Calculated properties

MgAgCl3 (P2_1/m), (001) facet, 17.7 Å thick film | HSE06 | IP 7.36 eV
Hf2Pt2InBi (I-42d), neutral Bi-on-Hf antisite, 24-atom host supercell, chemical potentials taken from the elemental phases | r2SCAN | E_f 2.80 eV
SrMnSi, (100) film, about 10 Å thick (on the ordered crystal's own axes), with La for the outermost Sr | HSE12 | net magnetization 1.02 μ_B/atom
Sn3AsTe2, (110) film, approximately 12 Å thick, indexed in the unit cell of the ordered structure | HSE06 | theoretical VBM–CBM gap 0.00 eV
AgAlSTe (Cc) | HSE06 | ΔE_f -0.67 eV/atom
Bi3InS6 (Cm), Se-on-S substitution (site 3 of 6), 1/18 substitution | LDA (remark: doubtful: it includes the strain energy of another functional's geometry) | substitution energy E_sub 0.10 eV
hexagonal Sm2O3 (P-3m1), (0001) facet, 17.3 Å thick film | PBEsol | work function φ 4.68 eV [experimental value: Sm2O3 (phase not stated): work function 2.8 eV]
Ti4Rh2Pt2CuAg3Al4 (I-42m) | HSE06 | V/N 15.0 A^3/atom
IrPtGe4 (I4_1/amd) | HSE06 | theoretical VBM–CBM gap 0.00 eV
Ta2Ti3Nb4 (Fmmm) | PET-MAD-S 1.6 (machine-learned potential) | Debye temperature from elastic constants 169.4 K
RhSn2 (I4/mcm), (101) surface, 10.6 Å film | LDA | theoretical VBM–CBM gap 0.00 eV [experimental value: bulk RhSn2 (C16, I4/mcm): band gap 0 eV (a metal, no gap)]
WMo2Ru3 (P-6m2) | r2SCAN | theoretical VBM–CBM gap 0.00 eV